DFT results

At the GGA-PBE level, Hg4SbB3O10 in No. 8 shows a mean distance between the Hg site and its first-shell neighbors of 2.608 Å.